Calculated properties

TaLaBa2O6 [R-3], +2.4% uniaxial strain along [1-100], other dimensions held; r2SCAN; uniaxial stress (tension positive): 4.644 GPa